Pd2S2IBr3 (Pm)
functional: DFT-r2SCAN
remark: doubtful: it includes the strain energy of another functional's geometry
ΔHf: -0.28 eV atom⁻¹

RaTe3 (P-421m)
functional: DFT-r2SCAN
bulk modulus B: 25 GPa

Sc2InAl2GaN6 (Pm)
functional: r2SCAN+D3(BJ)-ATM
me*: 0.54 mₑ

B6AlP5As2 (R3m)
functional: DFT-PBEsol
volume per atom: 13.0 Å³/atom

Bi2O2Te (I4/mmm), (110)-plane biaxial strain: +1.6%
functional: DFT-PBEsol
DOS within ~0.2 eV of EF: 0.067 states/eV per atom
strain energy: 4.656 meV atom⁻¹
mean biaxial stress (tension positive): 2.263 GPa

InAl3Se4 (P63mc)
functional: rVV10
elastic stiffness c13: 11.86 GPa
elastic stiffness c33: 38.34 GPa
elastic stiffness c44: 8.33 GPa
Poisson's ratio (Voigt–Reuss–Hill average): 0.271

ordered Ga0.5Al0.5N (R3m), uniaxial strain ε = -1% along [11-20]
functional: PET-OMat-S (machine-learned potential)
volume per atom: 11.1 Å³/atom

ordered Hf0.5Ti0.5Se2 (P2_1)
functional: DFT-r2SCAN
mean interatomic distance between hafnium and its 7 nearest neighbouring atoms: 2.717 Å
mean interatomic distance between titanium and its 7 nearest neighbouring atoms: 2.655 Å